Calculated properties

| crystal | case | method | remark | average cation–OH bond length for 3-fold coordinated OH on the positive polar surface [Å] | average Bader charge of OH coordinated to 3 cations on the positively polarized surface [e] |
|---|---|---|---|---|---|
| freestanding (011)-oriented ZrO₂ thin film 12 cation layers thick, cut from the ferroelectric orthorhombic Pca2_1 phase | polar axis c, with 3 H2O taken up on each face and 1 × (H⁺ taken off on the positive face and H⁺ added on the negative face) per 38 Å² cell | r2SCAN+rVV10 | not checked against measurements | 2.28 | -0.70 |